First-principles data

SCAN0 predicts that As2CsMg3PZn (space group Pmm2, #25) (-0.5% biaxial strain in the (010) plane) has a calculated minimum vertical band gap of 2.621 eV and an optical transition energy (median) of 5.726 eV.
HSE06 predicts that AsGa5P4 (space group R-3m, #166) has a density of states N(E) averaged over approximately EF ± 0.2 eV of 0.381 states/eV per atom.
r2SCAN+D3(BJ) predicts that S2Se4Sn3Te2Ti (space group P3m1, #156) has a mean atomic volume of 24.8 Å^3/atom.
r2SCAN gives Hf3O9Pb2Sn (space group Cmmm, #65) a mass density of 9.634 g/cc, a mean nearest-neighbour (NN) spacing of 2.208 Å, a unit cell dimension a of 5.821 Å, a cell length b of 17.46 Å, a lattice parameter c of 4.113 Å and an average of the 6 shortest interatomic distances from the Hf site of 2.058 Å.
HSE06 predicts that Ba2NiO6Pt (space group P3m1, #156) has a calculated bandgap energy of 2.41 eV.
PBE+U gives Fe6OF11 (space group Amm2) a largest single-site spin moment (m_max) of 4.340 μ_B.
r2SCAN+rVV10 gives Ir2Pt2Ni3Al7 (space group P4/mmm) a density of states N(E) averaged over approximately EF ± 0.4 eV of 0.315 states/eV per atom.
r2SCAN+rVV10 gives Se4TiW (space group P2/m, #10) (on the lattice of HfWSe4) an incompressibility of 30 GPa.
revTPSS gives GeTa (space group P63/mmc, #194) a density of states N(E) averaged over approximately EF ± 0.2 eV of 0.491 states/eV per atom and an avg. Fermi velocity vF of 5.722 10⁵ m/s.
EAM (force field) predicts that Pd15Pt (space group P-6m2, #187) has a min. optical phonon freq. at Γ (imag. as negative) of 55.18 cm^-1.
PET-OMat-S (machine-learned potential) predicts that Al3PtY4 (space group Pmm2, #25) has an E_f of -0.64 eV/atom.
PET-OMat-S (machine-learned potential) predicts that TaTi5 (space group Amm2, #38) has an E_f of 0.05 eV/atom.